Simulation summary

α-cristobalite SiO2(101) with 4.9 single silanols per nm², etch step (*O)2SiF2 + H2O(g) + H2O(g) → (*O)SiF2(OH) + *OH + H2O(g) (H2O breaking the Si-O back bond, with a second H2O as the proton's relay; once the site has reacted with 1 HF), 1.63 nm² cell by r²SCAN+rVV10 (remark: the saddle covers only a later part of the step; the saddle covers only part of the step; so low a frequency is only rough) => lower bound on the magnitude of the TS imaginary frequency 120 cm^-1